First-principles data

Calculations on ZnSiN2 [I-42d] with GGA-PBEsol yield an energy of formation of -0.90 eV per atom. With SCAN+rVV10, we obtain for BaCaInZn [F-43m] a theoretical band gap of 0.00 eV. With GGA-PBEsol, we obtain for GeSi2Ta2V [Cmmm] a density of states within about 0.2 eV of the Fermi level of 0.533 states/eV per atom, a Drude plasma energy (mean over directions) of 6.118 eV and a resistivity times mean free path, ρλ (mean over directions) of 8.782 10⁻¹⁶ Ω m². With r²SCAN, we obtain for Si6CSn2Ge3 [C2] (-1.6% biaxial strain in the (001) plane) a lattice constant a of 11.95 Å, a lattice constant b of 5.409 Å, a lattice constant c of 7.836 Å, a density of 4.358 g/cm³, a mean distance to the nearest neighbour of 2.212 Å and a shortest distance from Ge to its first shell of neighbours of 2.335 Å. Calculations on Ca2GaSbO6 [C2/m] with GGA-PBEsol yield a volume of 11.5 Å³ per atom. With r²SCAN+D3(BJ), we obtain for alpha-beryllia a theoretical smallest direct gap of 8.644 eV. Measurements on it find a band gap of 10.6 eV. With DFT-LDA, we obtain for magnesia [Fm-3m] (+1% strain applied along the [001] axis) an energy relative to the unstrained cell of 0.755 meV/atom and a uniaxial stress, positive in tension of 2.647 GPa. With GGA-PBEsol, we obtain for InO2STi4 [P-6m2] (cell parameters taken from Ti4InN2S) (remark: doubtful) a resistivity at 300 K of 102.1 μΩ cm. With GGA-PBEsol, we obtain for Cd2O4Rb2Sr [C2/m] (cell parameters taken from Rb2BaCd2O4) a lowest optical phonon at the zone centre (negative if imaginary) of 58.76 cm⁻¹, a mean electronic relative permittivity of 3.848 and a long-wavelength refractive index (mean over directions) of 1.962. Calculations on ZrIn2Ga [I4/mmm] with DFT-LDA yield an elastic constant C13 of 50.63 GPa, an elastic constant C33 of 181.5 GPa, an elastic constant C44 of 67.93 GPa, a Poisson's ratio (Hill average) of 0.233, a longitudinal speed of sound in a polycrystal of 4.816 km/s and a transverse speed of sound in a polycrystal of 2.842 km/s. With GGA-PBEsol, we obtain for MgSe3TeZn3 [P3m1] ((11-20) biaxial strain, ε = +1%) (remark: without LO-TO splitting) a top optical phonon of 297 cm⁻¹. With mBEEF, we obtain for PdNiAuSn [I-4m2] (remark: doubtful: it includes the strain energy of another functional's geometry) an energy of formation of -0.26 eV per atom. Calculations on YGaF6 [R-3] with PET-MAD-S 1.6 (machine-learned potential) yield an elastic constant C44 of 40.65 GPa, a Poisson's ratio (Hill average) of -0.003, a longitudinal speed of sound in a polycrystal of 3.467 km/s, a transverse speed of sound in a polycrystal of 2.455 km/s and an elastic Debye temperature of 324.4 K. With PET-MAD-S 1.6 (machine-learned potential), we obtain for AsB3PSb [P3m1] ((0001) biaxial strain, ε = -0.75%) a volume of 14.2 Å³ per atom. With MS1, we obtain for MgNaO4V [Cmcm] a volume of 12.0 Å³ per atom. With MS2, we obtain for B2Pt6Y [P6/mmm] a density of states within about 0.2 eV of the Fermi level of 0.288 states/eV per atom. With HSE, we obtain for GaAlNP [R3m] (at 2 GPa) a volume of 15.2 Å³ per atom. Calculations on face-centered cubic palladium (+3.6% strain along the [110] axis, no transverse cell relaxation) with GGA-PBEsol yield a resistivity at 300 K of 9.0 μΩ cm. In the lab, unstrained Pd (Fm-3m) shows a resistivity of 10.8 μΩ cm (293 K). Calculations on Sn2Bi2Te2S3 [Cm] with r²SCAN+SOC yield an energy of formation of -0.25 eV per atom. With r²SCAN+D3(BJ), we obtain for H5NI2 [Imm2] a theoretical band gap of 4.07 eV. Calculations on Ge2Hf2NbTi [P-4m2] with LAK yield a density of states within about 0.2 eV of the Fermi level of 0.485 states/eV per atom. Calculations on CaO3Sr2 [P-3m1] with GGA-PBEsol yield an energy of formation of -2.89 eV per atom. Calculations on AlGaO8P2 [C2] with GAM yield a highest zone-centre vibration of the computed cell of 1189 cm⁻¹ and an energy of mixing from GaPO4 and AlPO4 in the C2221 structure of -0.181 meV/atom. Calculations on Ga3Mg2SiY6 [I4mm] with GGA-PBEsol yield a bulk modulus of 61 GPa.